DFT results

Task: estimate the HSE06-D3(BJ)//r2SCAN+rVV10 result for the reaction O-[C3H9Si]* + MoCl5 → O-MoCl4* + [C3H9Si]Cl at a full inhibitor layer of (dimethylamino)trimethylsilane (bound by SiMe3(NMe2) + H* → SiC3H9* + C2H7N; 2.3 per nm²) on rutile SnO2(110), hydroxylated (terminal OH: 4.7 nm⁻², bridging OH: 4.7 nm⁻²) (1.29 nm² of surface per supercell) (remark: not checked against measurements; from a constrained structure, not a true saddle; sensitive to the slab's thickness).
Answer: transition-state energy (relative to the separated reactants) 2.36 eV and activation barrier (from the adsorbed state) 2.88 eV